Simulation summary

Calculations on IrO12Sc6 (space group R-3, rhombohedral) with HSE (remark: doubtful: two programs disagree under PBEsol) yield a largest on-site spin moment of 1.460 μB. With r2SCAN+D3(BJ), we obtain for S substituting for Te in TaPt2Se5Te (space group Cm) (1 in 6) (remark: doubtful: the cells may differ in a second way, such as a distortion that only some of them made, so their differences needn't come from the stated change) a substitution energy E_sub of -1.08 eV. With LDA, we obtain for Pb5S2SeTe2(010) (space group Imm2, orthorhombic) (12.4 Å film) an EA of 3.72 eV. With mBEEF, we obtain for neutral Sc on the Zn site in Sc2SnZn2 (space group P4/mbm, tetragonal) (30-atom cell) a density of electronic states g(E) within roughly 0.4 eV on either side of the Fermi level of 0.539 states/eV per atom. With HSE, we obtain for a neutral Ag vacancy defect (next to 3 Ag and 5 Au) in Ag5Au5Ba2 (space group Pmmm, orthorhombic) (24-atom cell, from the pure elements) (remark: doubtful: it includes the strain energy of another functional's geometry) a formation enthalpy of 0.67 eV. With r²SCAN, we obtain for CuSc3Si2Zn3(10-10) (space group P-62m, hexagonal) (22.1 Å film) a WF of 3.45 eV. With LDA, we obtain for rock salt SeY(001) (11.4 Å film) (remark: doubtful: it includes the strain energy of another functional's geometry) an E_surf of 0.76 J/m². Calculations on Zr3NiLi2Al3 (space group P-62m) with GGA-PBEsol yield an atomic volume of 16.6 Å³ per atom. With HSE, we obtain for a neutral O vacancy defect (next to 2 Cr and 1 Ge) in CrGeO4 (space group I41md, tetragonal) (36-atom cell) a density of electronic states g(E) within roughly 0.4 eV on either side of the Fermi level of 0.036 states/eV per atom, a spin polarization near the Fermi level of 100 %, a total magnetization of the cell of 14 μB and a largest on-site spin moment of 2.357 μB. With MS2, we obtain for a neutral As vacancy defect (next to 2 Al and 2 Ga) in Al5As2GaP4 (space group Cm, monoclinic) (36-atom cell) a calculated largest eigenvalue gap in the neighborhood of the Fermi level of 1.013 eV and a calculated energy gap between occupied and unoccupied states of 0.000 eV. With HSE, we obtain for a neutral O interstitial in SrCoO6At (space group P312) (27-atom cell) (remark: doubtful: differences from other cells or methods may come from unequal k-meshes, smearings or other settings) a largest on-site spin moment of 1.334 μB. With HSE, we obtain for Ag substituting for Mg in MgAl2O4 (space group Cmcm) (1 in 10) a substitution energy E_sub of 7.11 eV. Calculations on AsScY (space group P4/nmm, tetragonal) with WC yield a density of electronic states g(E) within roughly 0.2 eV on either side of the Fermi level of 0.785 states/eV per atom. With PET-MAD-S 1.6 (machine-learned potential), we obtain for AsFLaRh (space group P4/nmm, tetragonal) an atomic volume of 17.7 Å³ per atom. With GGA-PBEsol, we obtain for Ba replacing K in Cl6K2MnNa (space group I4/m, tetragonal) (1 in 6) a calculated energy gap between occupied and unoccupied states of 0.000 eV. With r2SCAN+rVV10, we obtain for Ni replacing Bi (next to 3 S) in Bi3STe2 (space group P-3m1, trigonal) (1 in 18) (remark: doubtful) a substitution energy E_sub of 1.27 eV. Calculations on Al2As2InSb(100) (space group I-4m2, tetragonal) (4.2 Å film) with r²SCAN yield a calculated bandgap energy of 1.78 eV. With r2SCAN+rVV10, we obtain for the (010) surface of BiVO4 (space group Pbcn) (17.8 Å film) an E_surf of 0.51 J/m². With evGW0@r2SCAN, we obtain for O4SrW (space group C2/c, monoclinic) a calculated largest eigenvalue gap in the neighborhood of the Fermi level of 7.308 eV and a calculated energy gap between occupied and unoccupied states of 7.308 eV. With HSE, we obtain for Sb replacing Te (site 1 of 3) in CdMgSTe (space group P3m1, trigonal) (1 in 12) (remark: doubtful: a missing or small moment may come from starting with too little spin, or none) a calculated largest eigenvalue gap in the neighborhood of the Fermi level of 0.683 eV, a calculated energy gap between occupied and unoccupied states of 0.000 eV, a total magnetization of the cell of 0.000 μB and a largest on-site spin moment of 0.000 μB. Calculations on a (001) surface slab of Al3Fe4 (about 10 Å thick ({100} on the underlying cubic axes)) with AM05 yield a density of electronic states g(E) within roughly 0.2 eV on either side of the Fermi level of 0.760 states/eV per atom, a spin polarization near the Fermi level of -27.78 % and a largest on-site spin moment of 2.038 μB. With r²SCAN, we obtain for La2Pd7PtAl6 (space group Pm) an avg. distance from Pt to its 4 NNs of 2.614 angstrom and an avg. distance from Pd to its 4 NNs of 2.576 angstrom. With HSE, we obtain for HfRhScZn(110) (space group P4mm, tetragonal) (9.1 Å film) a calculated bandgap energy of 0.00 eV. Calculations on a freestanding sheet of HfPtSe8Sn2 (space group Cm, monoclinic) (1 layer) with PET-OMAD-S+D3(BJ) (machine-learned potential) yield an enthalpy of formation of -0.42 eV per atom.